Calculated properties

Within DFT-PBEsol, a Mn_{i} center in 2H-aluminium nitride (defect charge of +1) is found to have an interatomic separation r(Mn-N) for the 3 N atoms closest to Mn of 2.10 angstrom, a longitudinal force constant ΦL(Mn–N) for the 3 N atoms nearest to Mn of 7.7 eV/Å², an interatomic separation r(Mn-Al) for the 3 Al atoms closest to Mn of 2.19 angstrom, a longitudinal force constant ΦL(Mn–Al) for the 3 Al atoms nearest to Mn of 11.0 eV/Å², a 4th to 6th shortest Mn–N interatomic distance of 2.22 angstrom and a radial spring constant between manganese and the 4th to 6th closest nitrogen atoms of 3.1 eV/Å².